compound & symmetry & system & method & remark & result \\
\hline
amorphous Ga-Zn oxide (Ga:Zn = 1:2) & - & Zn atom (with a share of the trapped electrons; neighbours O at 1.93, 2.04 and 2.05 Å; nearest metal Zn at 2.48 Å; 4.13 Å from the defect) at interstitial H (charge -1; as a hydroxyl; nearest metals Zn at 2.3 Å, Zn at 2.4 Å, Zn at 2.6 Å, Zn at 2.7 Å and Ga at 3.0 Å) & DFT (r2SCAN) & a learned potential made the glass; metals trap two of the electrons, and in HSE06 such forms are almost never as stable as charge +1; includes a lasting rearrangement of the glass & s-electron gain inside the atomic sphere vs. the same atom with no defect 0.07 \\
gaseous TeCl(SH) & - & name: chloro(sulfanyl)tellurium & G0W0@ωB97X-D3(BJ)//ωB97X-D3(BJ) & not checked against measurements & ionization energy of occupied level 2, counted from the highest, degenerate levels grouped 10.4 eV; ionization energy of occupied level 3, counted from the highest, degenerate levels grouped 11.2 eV; ionization energy of occupied level 4, counted from the highest, degenerate levels grouped 12.2 eV; ionization energy of occupied level 5, counted from the highest, degenerate levels grouped 12.6 eV; ionization energy of occupied level 6, counted from the highest, degenerate levels grouped 13.3 eV; ionization energy of occupied level 7, counted from the highest, degenerate levels grouped 14.8 eV \\
hexagonal aluminum nitride & P6$_{3}$mc, hexagonal & Al PKA, wurtzite, PKA bonded to 4 N, 192-atom supercell at 0 K, recoil direction [-0.73 1 -0.27 -0.28], 43° from the direction to a bonded neighbor, impact parameter 1.0 Å with the N atom 3.5 Å ahead, single trajectory at a PKA energy of 88.7 eV & HSE06 on r²SCAN geometries & not checked against measurements & maximum potential energy along the trajectory relative to the perfect crystal 64.17 eV \\
Si$_{0.5}$Ge$_{0.5}$(100)-(2×1):H (one H per dimer atom) & - & etch step (*Si)Ge(OH)3 + H2O(g) + H2O(g) → *SiH + Ge(OH)4(g) + H2O(g) (H2O breaking the last Ge-Si back bond, with a second H2O as the proton's relay; once the site has reacted with 2 H2O), at the Ge atom initially coordinated to three O at 1.78, 1.79 and 1.80 Å and one Si at 2.40 Å, breaking the 2.40 Å bond, 1.22 nm² supercell & HSE06-D3(BJ)//r²SCAN+rVV10 with a ωB97M-V cluster correction & not checked against measurements; may include the relief of strain in an etched pit; one random arrangement of the alloy & ΔE (separated reactants → separated products) 0.04 eV; E(adsorbed products) − E(separated reactants) -0.92 eV; total desorption energy of the two gaseous products 0.96 eV \\
the gas-phase oxygen transfer WCp2 + N2O → WOCp2 + N2 & - & - & transition-state theory with Eckart tunneling on PW6B95-D3(BJ)//ωB97X-D3(BJ) & the same calculation in ωB97M-V missed its lab check on rates; spin-contaminated; needs a change of spin, so may be far slower; strong spin-orbit coupling is left out; a far lower saddle may exist & decadic logarithm of the infinite-pressure rate coefficient in cm³ s⁻¹ molecule⁻¹ for the singlet route at 100 °C -19.4; decadic logarithm of the infinite-pressure rate coefficient in cm³ s⁻¹ molecule⁻¹ for the singlet route at 200 °C -18.2; decadic logarithm of the infinite-pressure rate coefficient in cm³ s⁻¹ molecule⁻¹ for the singlet route at 300 °C -17.3; decadic logarithm of the infinite-pressure rate coefficient in cm³ s⁻¹ molecule⁻¹ for the singlet route at 400 °C -16.8 \\
bilayer of boron phosphide on WSSe (Se-W-S from the bottom) in AbA Bc stacking & - & sites labeled bottom to top, uppercase for anions and lowercase for cations, strained to the same lattice parameter & rev-vdW-DF2 with spin-orbit coupling & not checked against measurements & valence band edge E$_{v}$(K) relative to the vacuum above the top surface -5.356 eV; fraction of the VBM probability density in layer 1 from the bottom 2 %; fraction of the VBM probability density in layer 2 from the bottom 98 %; E$_{C}$(K) − E$_{vac}$,top -4.501 eV; proportion of the conduction-band-edge state localised in layer 1 from the bottom 14 %; proportion of the conduction-band-edge state localised in layer 2 from the bottom 86 % \\
a Si vacancy with added 4 H near the interface of amorphous SiO2 on amorphous InGaZnO4 & - & 1.8 Å into the amorphous SiO2 from interface 1 & HISS & one site in one model; includes a wider rearrangement of the stack; not checked against measurements & total binding energy with respect to 4 isolated H atoms (positive = stable), with the charge state held at +2 16.88 eV; total binding energy with respect to 4 isolated H atoms (positive = stable), with the charge state held at +1 17.51 eV; total binding energy with respect to 4 isolated H atoms (positive = stable), with the charge state held at 0 18.10 eV; energy released on binding 4 free H atoms, for E$_{F}$ = E$_{VBM}$ of amorphous InGaZnO$_{4}$ 16.88 eV; passivation energy gain relative to 4 free H atoms (positive = bound), for a midgap Fermi level in a-InGaZnO$_{4}$ 17.98 eV \\
amorphous In-Ga-Zn oxide (In:Ga:Zn = 2:3:1) & - & O atom (bonded to 3 In and 1 Zn; 3.36 Å from the defect) at interstitial H (charge +1; as a hydroxyl; nearest metals Zn at 2.5 Å, Ga at 2.6 Å, In at 2.6 Å, In at 2.7 Å and In at 2.7 Å) & DFT (r2SCAN) & such values missed their lab check; a learned potential made the glass & ¹⁷O quadrupolar coupling constant C_Q -2.52 MHz; quadrupolar asymmetry 0.39 \\
bare monoclinic ZrO2(-111) & - & N atom (in C12H29N3Ta; bonded to C and Ta, and to Zr of the surface) of reacted Ta(NtBu)(NEt2)3 (split into C12H29N3Ta (on O and Zr) and C4H10N (on Zr)), coverage 0.56 per nm² & HSE06 ΔSCF on r²SCAN+rVV10 geometries & not checked against measurements; other products may be lower & core-level N 1s binding-energy shift (relative to N bonded to C and Ta in gaseous Ta(NtBu)(NEt2)3) 0.65 eV \\
clean (111)A surface of GaAs with 2×2 reconstruction & - & reaction CCl4(g) → CCl3* + Cl* (dissociative adsorption; CCl3 goes to the As atom and Cl to the Ga atom) at two bonded surface atoms (bare Ga and bare As), periodic surface cell, 1.66 nm² & RPBE//r²SCAN+rVV10 & r2SCAN+rVV10 missed its lab check on barriers & forward reaction barrier from the adsorbed state 0.39 eV; ΔE$_{TS}$ with reactants at infinite separation as reference 0.63 eV; backward barrier, largest climb from a minimum to a saddle 0.53 eV; energetic span of the reaction path (largest rise from any state to a later one) 0.63 eV \\
Ge(111), with one H on each top Ge atom, after adsorbing 1.6 H per nm² & - & reaction 1/2 H2(g) → H(surface), 1.25 nm² cell & RPBE//r²SCAN+rVV10 & r2SCAN+rVV10 missed its lab check on metals; a rebuilt layer, which a real surface needn't reach & avg. reaction energy, zero to current coverage 0.43 eV \\
single F adatom on a free-standing MoS$_{2}$ (2H) monolayer at 2% biaxial compression & - & - & hybrid DFT (HSE06) & such sites, shapes and spins missed their lab check & total spin magnetisation (q = +1) 0.0 μ_B; nearest-neighbour F–S distance in charge state +1 1.57 angstrom; h_F above the outer atomic plane (q = +1) 1.41 angstrom; Bader net charge on fluorine in charge state +1 -0.67 e; total spin magnetisation (q = 0) 1 μ_B; nearest-neighbour F–S distance in charge state 0 1.82 angstrom \\
Ag diffusion along the Σ3 (112)[1-10] symmetric tilt grain boundary in bcc Mo & - & - & RPBE & the same calculation in r2SCAN missed its lab check & activation enthalpy of diffusion in the [1-10] direction, including any defect formation enthalpy 3.51 eV; activation enthalpy of diffusion in the [11-1] direction, including any defect formation enthalpy 3.36 eV; change in diffusion activation energy from bulk to boundary (direction of lowest activation energy) -0.16 eV; difference between grain-boundary and bulk activation energies plus segregation energy (lowest-barrier direction) -0.52 eV \\
cleavage by aqueous H$_{3}$PO$_{4}$ of the W–N bond in a WO$_{2}$(OH)-NHWO$_{2}$OH cluster modeling the oxidized surface of tungsten nitride & - & microsolvated by 3 extra waters, 1 mol/L etchant, metal binds the entering ligand first & ωB97M-V/SMD//B3LYP-D4 & this method missed its lab check; the vibrations don't confirm a saddle; the metal has fewer neighbors than in many solids, so may react far more easily than its film; the metal may hold too few waters; ωB97M-V's barriers on metals are below measured ones; forms with a further bridge, which can be much lower, were left out & Δ‡G at 25 °C (greatest increase from the reactants or any preceding local minimum) 32.2 kJ/mol; log10 of the reaction rate per bond in 1/s from the Eyring equation at 25 °C with 1 M etchant 7.2 \\
tetragonal ordered Mg$_{0.5}$Zn$_{0.5}$Se & P-4m2, tetragonal & germanium-on-selenium substitution (GeSe), ordered alloy & r²SCAN+rVV10 & this charge state isn't settled & nearest-neighbour Ge–Se distance, charge state +4 2.58 angstrom; Δr(Ge) from the lattice site, q = +4 2.13 angstrom; nearest-neighbour Ge–Zn distance, charge state +2 2.36 angstrom; Δr(Ge) from the lattice site, q = +2 1.73 angstrom \\
freestanding (11-20)-oriented film of wurtzite ZnO (P63mc, 10 cation layers thick) & - & 29 Å² surface cell, 1 × (one O swapped for 2 Cl) on each of the top and bottom faces & r²SCAN on r²SCAN+rVV10 geometries & not checked against measurements & surface energy γ (mean of both faces, relative to the crystal and free HCl and H2O at 0 K) 0.15 J/m2; energy relative to the bulk wurtzite (P63mc) phase and free HCl and H2O at 0 K 26.5 meV per cation; total-energy change per oxygen atom of the bare film replaced by 2 Cl, with uptake of HCl and release of H$_{2}$O (exothermic if negative) -1.852 eV; size of the vacuum-level shift from one face to the other 0.01 eV \\